Q: What does HSE06 on r2SCAN geometries give for an O atom (bonded to 1 In, 2 Ga and 1 Zn; 3.75 Å from the defect) at an O vacancy holding one H (charge -1; as H on metal; the missing O was bonded to 2 In and 1 Zn; nearest metals In at 2.0 Å, In at 2.1 Å, Zn at 2.7 Å, Zn at 3.5 Å and In at 3.6 Å) in low-density amorphous structure of InGaZnO4 at 5.53 grams per cubic centimetre (remark: such values missed their lab check; a learned potential made the glass; it may ionize in a larger cell; metals trap two of the electrons, and in HSE06 such forms are almost never as stable as charge +1)?
A: The ¹⁷O quadrupolar coupling constant C_Q is 4.89 MHz.

Q: What does rev-vdW-DF2 on r2SCAN+rVV10 geometries give for one Xe atom in glassy Si4O5N2 (at the migration bottleneck of one glass model, inside a ring with 9 Si, 2 N and 7 O members, centred 1.84 Å from the nearest atom before gas insertion, tightest contact 2.61 Å from guest Xe to host O) (remark: not checked against measurements; a learned potential made the glass)?
A: The gas permeation barrier, taken as the maximum insertion energy along the easiest path through the glass with respect to the free gas is 4.85 eV and the overall diffusion barrier along the optimal minimum-energy path (MEP) through the glass, referenced to the lowest-energy site is 4.47 eV.

Task: estimate the rev-vdW-DF2 result for SiBrI/C49-TiSi2(021) (Si-terminated, a < c < b).
Answer: net charge of the adsorbed species by Bader analysis -0.40 e, change in work function due to adsorption of one adsorbate per 1.36 nm² -0.20 eV and maximum harmonic vibrational wavenumber of the adsorbate 443 cm-1

Task: estimate the r2SCAN ΔSCF on r2SCAN+rVV10 geometries result for a Cl atom (in ClMoO2; bonded to Mo) of the adsorbed product of the step O-H* + MoO2Cl2 → O-MoO2Cl* + HCl on hydroxylated hexagonal La2O3(0001), with 10.0 OH per nm² (coverage 0.83 per nm²) (remark: not checked against measurements; one of several forms of this termination; the surface is metastable, as it has a lower form; the product may have lower forms).
Answer: initial-state contribution to the Cl 2p3/2 core-level shift relative to Cl bonded to Mo in gas-phase MoO2Cl2 -3.05 eV

Q: What does transition-state theory on optB88-vdW//r2SCAN+rVV10 give for the reaction HfCl4 → HfCl3* + Cl* at a full inhibitor layer of bis(dimethylamino)dimethylsilane (bound by SiMe2(NMe2)2 → SiC6H17N2* + ½ H2; 1.9 per nm²) on clean (0001) surface of ruthenium (1.57 nm² supercell, gas pressure 10 Pa) (remark: not checked against measurements; an unconfirmed saddle; the inhibitors move aside, over an unknown barrier; the product can fall back, so it assumes a further step that takes 1 s; with estimated vibrations)?
A: The log10 of the net rate per site in s⁻¹ at 150 °C, for this reaction in the absence of competing ones is -0.8, the log10 of the net rate per site in s⁻¹ at 250 °C, for this reaction in the absence of competing ones is -3.2 and the log10 of the net rate per site in s⁻¹ at 350 °C, for this reaction in the absence of competing ones is -4.8.

Task: estimate the scalar-relativistic Hartree-Fock result for a pair of neutral Cu and In atoms in vacuum (lowest-energy electronic solution found, vs. two non-interacting atoms) (remark: not checked against measurements).
Answer: interaction energy ΔE_int at 1.3 Å 41.90 eV, interaction energy ΔE_int at 1.4 Å 26.97 eV, interaction energy ΔE_int at 1.5 Å 17.48 eV, interaction energy ΔE_int at 1.6 Å 11.38 eV, interaction energy ΔE_int at 1.8 Å 4.824 eV and interaction energy ΔE_int at 2 Å 1.976 eV

Q: What does LAK + Boltzmann transport with a constant mean free path give for tetragonal pentaniobium trisilicide (Nb5Si3) (I4/mcm) (crystal structure from r2SCAN) (remark: the same calculation in r2SCAN missed its lab check)?
A: The effective carrier density derived from the magnitude of the averaged Hall coefficient at 295 K is 1.22 ×10²² cm⁻³ and the Hall mobility at 295 K divided by the mean free path in nm is 2.88 cm²/(V s).

Task: estimate the r2SCAN+rVV10 result for the etch step (*Si)2(*SiF)SiF + ClF(g) → (*Si)(*SiF)SiF2 + *SiCl (ClF breaking the Si-Si back bond) on Si(100)-(2×1), with one F on each dimer atom (1.18 nm² cell) (remark: its k-points omit Γ, so the gap may be too wide).
Answer: computed E_g of the thin slab before reaction, surface states included 1.43 eV, computed HOMO–LUMO gap of the thin slab at the transition state, including surface states 0.55 eV and computed gap between the highest occupied and lowest unoccupied levels of the thin slab with adsorbed products, including surface states 1.58 eV

Task: estimate the r2SCAN-D4//ωB97X-D3(BJ) result for the reaction ZrF2(OH)(g) + e⁻ → ZrF(OH)⁺(g) + F⁻(g) + e⁻ (remark: not checked against measurements).
Answer: 0 K thermochemical threshold energy 10.28 eV

Task: estimate the LAK on r2SCAN geometries result for an In atom (neighbours O at 2.01, 2.12, 2.16, 2.16 and 2.21 Å; nearest metal In at 3.08 Å; 3.91 Å from the defect) at an O vacancy (charge +1; the missing O was bonded to 3 In and 1 Zn; nearest metals In at 2.2 Å, In at 2.3 Å, Zn at 2.6 Å, In at 2.6 Å and Ga at 3.3 Å) in a-InGaZnO (In:Ga:Zn = 4:1:1) (remark: a learned potential made the glass; it may ionize in a larger cell; this form is never the stable one in HSE06).
Answer: integrated s spin density within the atom's PAW sphere 0.006 electrons, p contribution to the atom's net spin in its projector augmented-wave (PAW) sphere 0.000 electrons and n_d↑ − n_d↓ in the atom's PAW sphere 0.001 electrons

Task: estimate the scalar-relativistic r2SCAN result for a pair of neutral Pd and Re atoms in vacuum (lowest-energy electronic solution found, vs. two non-interacting atoms) (remark: not checked against measurements).
Answer: interaction energy ΔE_int at 0.4 Å 7758.8 eV, interaction energy ΔE_int at 0.45 Å 5363.9 eV, interaction energy ΔE_int at 0.5 Å 3793.1 eV, interaction energy ΔE_int at 0.6 Å 2047.4 eV, interaction energy ΔE_int at 0.7 Å 1170.7 eV and interaction energy ΔE_int at 0.8 Å 680.7 eV

Q: What does r2SCAN meta-GGA give for Sc migration by the vacancy mechanism in alpha-Al2O3 (R-3c) (path: the lowest for long-range travel, on Al's site, paired with a vacancy of Al, charge -3) (remark: a rival form or path lies close; not checked against measurements)?
A: The E_m(ΔV/V_0 = -1.5%, hydrostatic strain) is 2.594 eV, the E_m(ΔV/V_0 = +1.5%, hydrostatic strain) is 2.361 eV, the diffusion barrier at -2% equibiaxial strain in the (001) plane is 2.640 eV, the diffusion barrier at +2% equibiaxial strain in the (001) plane is 2.263 eV, the activation energy for migration in the most favorable orientation, uniaxially stressed along [100] to -1% strain is 2.418 eV and the activation energy for migration in the most favorable orientation, uniaxially stressed along [100] to +1% strain is 2.360 eV.

Task: estimate the DD-PBE0 on HSE06 geometries result for N_O–B_Si in alpha-quartz silicon(IV) oxide (0 charge state, S = 1, near-C1 symmetry) (remark: the ground state is unsure; HSE06, which gave the structure, may spread the hole too far).
Answer: total spin population on the B atoms -0.02 electrons, total spin population on the N atoms 1.81 electrons, total spin population on the O atoms 0.20 electrons and total spin population on the Si atoms 0.01 electrons

Task: estimate the RPBE-D3//r2SCAN+rVV10 result for CF3COOH on hydroxylated monoclinic ZrO2(-111) with 4.5 bridging OH per nm² (associative (non-dissociative) adsorption at 0.75 nm⁻²) (remark: not checked against measurements; at best metastable, as a reacted form is lower in r2SCAN+rVV10; a bond of the surface opens).
Answer: adsorption energy E_ads (negative = exothermic) -0.75 eV

Task: estimate the PBEsol on rescaled r2SCAN geometries result for a free-standing 0.44 nm thick (111) film of Ir (Fm-3m) (2 atomic layers).
Answer: g(E_F), electronic density of states per atom at the Fermi level 1.43 states/(eV atom)

Task: estimate the ωB97X-D3(BJ) result for gaseous AlClI⁻ (singlet, anion of: chloroiodoaluminium).
Answer: distance between Al and Cl 2.252 angstrom, distance between Al and I 2.703 angstrom and θ_Cl-Al-I 97 °

Q: What does ωB97M-V without VV10//ωB97X-D3(BJ) give for gaseous Mg(O2CH) (name: (formato)magnesium)?
A: The net dipole moment is 0.40 D.

Q: What does HISS give for a regular Si-Si bond with added N near the interface of nitrided SiO2 on Si(001) (1.2 Å into the Si from interface 1) (remark: one site in one model; not checked against measurements)?
A: The binding energy of N relative to a free N atom (positive if bound), charge state 0 before and after binding is 4.65 eV, the BE relative to gas-phase atomic N (E_F − E_V = 0 in Si, positive = favorable binding) is 4.65 eV, the BE relative to gas-phase atomic N (E_F = (E_C + E_V)/2 of Si, positive = favorable binding) is 4.95 eV and the energy required to remove N as a free atom with E_F at the bottom of the Si conduction band is 5.66 eV.

Q: What does harmonic transition-state theory on r2SCAN+rVV10//rev-vdW-DF2 give for scission of surface-bound SiBrCH3 into surface-bound CH3 and SiBr on Mo(110) (remark: the same calculation in rev-vdW-DF2 missed its lab check on barriers; a reactant or product has no intact minimum)?
A: The lg(k_rev/s⁻¹) at 300 °C, site-normalised, unit coverages is 2.0.

Task: estimate the G₀W₀@r2SCAN + r2SCAN relaxation energies result for Al_C in diamond (carbon) (remark: the host's gap may be too narrow; not converged with the cell's size; not checked against measurements).
Answer: transition level ε(-1/0) measured from the VBM 1.15 eV

Task: estimate the RPBE//rev-vdW-DF2 result for the loss of the CH3C(CH3)O ligand from Ti(CH3C(CH3)O)* to give Ti* + CH3C(CH3)O* on the Al termination of Al3Ti(110) (remark: this method puts whole depositions too far uphill).
Answer: energy of reaction with all species adsorbed separately 1.17 eV

Q: What does RPBE//r2SCAN+rVV10 give for the reaction PH3(g) → PH2* + H* (dissociative adsorption; PH2 goes to the Ga atom and H to the P atom) at two bonded surface atoms (bare Ga and bare P) on In0.5Ga0.5P(110) surface without adsorbates (surface cell area 1.36 nm²) (remark: r2SCAN+rVV10 missed its lab check on barriers; one random arrangement of the alloy)?
A: The activation barrier relative to the adsorbed state is 1.13 eV, the saddle-point energy relative to the separated reactants is 0.94 eV and the reverse barrier height E_b,rev is 1.15 eV.

Task: estimate the HSE06 hybrid DFT result for N_i–N_i in monoclinic hafnium(IV) oxide (charge +1, spin 1/2, about C1 symmetry, nucleus: Hf with 7 O at 2.08 to 2.30 Å and 1 N at 2.39 Å, 3.27 Å from the atom with the most spin) (remark: this charge is never the stable one; the isotropic part lacks core polarization).
Answer: ¹⁷⁷Hf isotropic hyperfine parameter a_iso -6.13 MHz and b(¹⁷⁷Hf) in A∥ = a + 2b 1.45 MHz

Q: What does HSE06 on r2SCAN+rVV10 geometries give for the antipolar Pbca phase of Hf0.5Zr0.5O2 with 6.25% Ti substitution on the cation sublattice (Hf15Zr15Ti2O64 SQS supercell, one configuration, matched to the polar phase's (001) plane at 0% biaxial strain, own lowest-energy orientation) (remark: not checked against measurements)?
A: The energy relative to the polar orthorhombic Pca2_1 film is -3.4 meV per formula unit.